Within DD-PBE0 on HSE06 geometries, F incorporated on the O sublattice next to Sn incorporated on the Hf sublattice in monoclinic hafnium(IV) oxide (charge 0, spin 1/2, on the O site with 3 Hf at a mean 2.08 Å, about C1 symmetry, nucleus: O with 3 Hf at 2.12 to 2.22 Å and 1 Sn at 2.32 Å, 2.32 Å from the atom with the most spin) (remark: this charge is never the stable one) is found to have an isotropic ¹⁷O hyperfine coupling a of -49.0 MHz, an axial ¹⁷O hyperfine coupling b (A∥ = a + 2b) of -9.00 MHz, a quadrupole coupling eQVzz/h of ¹⁷O of -0.73 MHz and a net spin on the atom (in its Voronoi cell) of 0.068 electrons.
Ga on Al's site next to Mg on Al's site in θ-Al2O3 (space group C2/m) (charge 0, spin 1/2, on the Al site with 4 O at a mean 1.77 Å and the Al site with 6 O at a mean 1.93 Å, about C1 symmetry, nucleus: O with 3 Al at 1.76 to 1.90 Å, 2.92 Å from the atom with the most spin) was studied in HSE06 (remark: HSE06, which gave the structure, may spread the hole too far), where its isotropic ¹⁷O hyperfine coupling a equals -6.77 MHz, its axial ¹⁷O hyperfine coupling b (A∥ = a + 2b) equals -7.09 MHz, its quadrupole coupling eQVzz/h of ¹⁷O equals 2.41 MHz, its field-gradient asymmetry η equals 0.26, its net spin on the atom (in its Voronoi cell) equals 0.038 electrons and its net s spin on the atom (in its PAW sphere) equals 0.001 electrons.